Calculated properties

formula	space group	method	remark	result
Cd3 S2 Te1	Fdd2	r²SCAN's bands fitted to HSE06's (with spin-orbit coupling)	-	E_g used (HSE06+SOC) 1.56 eV
As1 Ca3 N1	Pnma	HSE06 hybrid DFT	-	computed E_g^dir 1.68 eV
Cu1 K1 Se3 Zr1	Cmcm	r2SCAN meta-GGA	-	density 4.90 g/cm³; formation energy ΔE_cp relative to the most competing phases -57 meV atom⁻¹; energy of cohesion 4.33 eV atom⁻¹
Cu2 S2 Se2 Si1 Zn1	C2	HSE06 hybrid DFT	with a line 90% as strong at 454 cm⁻¹	wavenumber of the most intense infrared band calculated with HSE06 497 1/cm